First-principles data

Compound; Case; Functional; Remark; Gallium-71 quadrupolar coupling C_Q [MHz]; EFG asymmetry parameter η
a-InGaZnO4 model prepared by cooling at 3 K/ps; "Ga atom (with a share of the trapped electrons; neighbours O at 1.88 and 1.88 Å; nearest metal Zn at 2.49 Å; 1.68 Å from the defect) at an O vacancy (charge 0; the missing O was bonded to 1 In, 1 Ga and 2 Zn; nearest metals Ga at 1.7 Å, Zn at 1.7 Å, In at 2.6 Å, Zn at 2.8 Å and Ga at 3.7 Å)"; r2SCAN meta-GGA; "such values missed their lab check; a learned potential made the glass"; 48.5; 0.65